Q: What does hybrid DFT (HSE06) give for Ba3Zn4Ga2 [C2/m]?
A: The DOS within ~0.4 eV of E$_{F}$ is 0.612 states/eV per atom.

Task: estimate the DFT-PBEsol result for Si substituting for Ge in BaAuAl2Ge [I4mm] (1 in 5).
Answer: substitutional energy 0.21 eV